First-principles data

Compound  Case  Method  Remark  Log10 of the defect's diffusivity in cm²/s (charge +1, at 100 °C)  Log10 of the defect's diffusivity in cm²/s (charge +1, at 200 °C)  Log10 of the defect's diffusivity in cm²/s (charge +1, at 300 °C)  Log10 of the defect's diffusivity in cm²/s (charge +1, at 400 °C)
interstitial H in a-InGaZnO4 at a reduced density of 5.24 g/cm³  realization no. 2 of the 168-atom cell  HSE06 + transition-state theory with r2SCAN prefactors  a learned potential made the glass; the activation energy is too high, to judge by measurements  -16.0  -13.2  -11.3  -10.0